| compound | system | theory | remark | result |
|---|---|---|---|---|
| dissociation of adsorbed Si2Cl6 into SiCl2SiCl3* and Cl* on Si-terminated NiSi2(111) | - | RPBE//rev-vdW-DF2 | not checked against measurements | reaction energy (each species adsorbed separately) -0.78 eV |
| non-crystalline In–Ga–Zn oxide with [In]:[Ga]:[Zn] = 4:2:3 | In atom (neighbours O at 2.02, 2.06, 2.14, 2.15 and 2.25 Å; nearest metal In at 3.26 Å; 4.81 Å from the defect) at an O vacancy holding one H (charge 0; as H on metal; the missing O was bonded to 1 In, 1 Ga and 2 Zn; nearest metals In at 1.7 Å, In at 2.2 Å, In at 2.3 Å, Zn at 2.9 Å and Ga at 3.4 Å) | HSE06 on r²SCAN geometries | a learned potential made the glass; this form is never the stable one in HSE06 | net s spin on the atom (in its PAW sphere) 0.003 electrons; net p spin on the atom (in its PAW sphere) 0.002 electrons; net d spin on the atom (in its PAW sphere) 0.001 electrons |
| non-crystalline HfO2 carrying 6.7 OH per nm² of surface | Cl atom (bonded to Zr) of intact adsorbed ZrCl4, 0.84 nm⁻² coverage | r²SCAN+rVV10 | one small patch, and a learned potential made the glass; a bond of the surface opens | bond length Cl-Zr 2.37 Å; height above the adsorbate-free surface's top heavy atom 1.7 Å |
| clean NiAl(110) | surface Al atom (bonded to 6 Ni and 3 Al, and to N of the adsorbate; 0.2 Å above the adsorbate-free surface's top heavy atom) beside intact adsorbed SiH3(NMe2), 1.08 nm⁻² coverage | r²SCAN ΔSCF on r²SCAN+rVV10 geometries | its lab check passed, but had no case like this; its calibration, in a metal, may not carry over | core-level Al 2p3/2 binding energy (from the Fermi level, calibrated to one measured line) 72.84 eV |
| Mo⁺ + C2H4 + 2e⁻ product channel in the electron ionization of gas-phase Mo(C2H4) | - | r²SCAN-D4//ωB97X-D3(BJ) | not checked against measurements | thermochemical threshold energy at 0 K 8.36 eV |
| Mo((CH3)3CN)2(N(CH3)2)2 adsorbed on Mo(110) | - | r²SCAN+rVV10//rev-vdW-DF2 | the same calculation in rev-vdW-DF2 missed its lab check | adsorption energy (negative if bound) -5.28 eV; formation energy (against Mo(s), CH4(g), NH3(g) and H2(g)) 6.72 eV |
| wurtzite-type AlN with magnesium substituted on 33.3% and tantalum on 16.7% of the cation sites | stress-free, single Al24Mg16Ta8N48 special quasirandom structure, collective polarization reversal through the hexagonal-BN-like intermediate | r²SCAN+rVV10 | not checked against measurements | switching barrier 18.9 meV per formula unit; energy of the reversed state relative to the start, with the dopants left in place -15.4 meV per formula unit; spontaneous polarization (half the charge switched along c) 110.8 μC/cm² |
| AbC/AcB structure of antiparallel (AP) bilayer ZrSe2 | biaxially strained by +4%, stacking written from the bottom layer up, anion sites capitalized | HSE06 on r²SCAN+rVV10 geometries | not checked against measurements | valence band maximum relative to the vacuum above (at Γ) -6.483 eV; share of the valence band maximum on layer 1 from the bottom 59 %; share of the valence band maximum on layer 2 from the bottom 41 %; conduction band minimum relative to the vacuum above (at M) -4.874 eV; share of the conduction band minimum on layer 1 from the bottom 33 %; share of the conduction band minimum on layer 2 from the bottom 67 % |